DFT results

an O vacancy near the interface of amorphous SiO2 on β-Ga2O3(-201), 1.2 Å into the β-Ga2O3 from interface 2, at a site bonded to 3 Ga + 1 Si
functional: HSE
remark: one site in one model; shallow levels aren't counted
stable defect charge with Fermi energy at the valence band top of β-Ga2O3: 2 e
stable charge state q for EF at conduction-band minimum of β-Ga2O3: 0.00 e